Calculated properties

DFT-LDA gives Ca2BiTaO6 in I4/m (using the Pb2BiTaO6 cell parameters) a mean nearest-neighbor separation of 2.126 Å and an average nearest-neighbor distance at the 8-coordinate Ca site of 2.720 Å.

PET-OMAD-S (machine-learned potential) gives SiC in P-6m2 a bulk modulus of 191 GPa. Experimentally, SiC (phase not stated) has a bulk modulus of 217 GPa (ceramic, hot-pressed).

HSE06 hybrid DFT predicts that ordered W0.5Mo0.5Se1.5Te0.5 in P3m1 (under uniaxial strain of -1.6% in the [0001] direction) has a computed lowest direct bandgap of 1.838 eV.

GGA-PBE gives In2NSb in P-4m2 an E_f of 0.31 eV/atom.

WC predicts that AgCuS in Pnma (under uniaxial strain of +0.5% in the [010] direction) has a harmonic average of the effective mass of holes over crystal directions of 0.543 mₑ.

r2SCAN meta-GGA gives LiZn in Pm-3m a DOS near E_F (about ±0.2 eV) of 0.291 states/eV per atom, a Fermi velocity averaged over the Fermi surface of 11.73 10⁵ m/s and a relative energy E_rel (reference: Fd-3m structure) of 88.15 meV/atom.

PBE+D3(BJ) gives ZrSSe in C2/m (under uniaxial strain of -0.75% in the [010] direction) a first-shell Se bond distance (max.) of 2.694 Å and an average strain perpendicular to the loading direction of 0.128 %.

PET-OMAD-S (machine-learned potential) predicts that PbTiN2 in P4/nmm (under biaxial strain of -2.4% in the (100) plane) has a total energy per atom referenced to zero strain of 9.914 meV/atom and a mean in-plane stress σ_∥ (positive = tensile) of -5.015 GPa.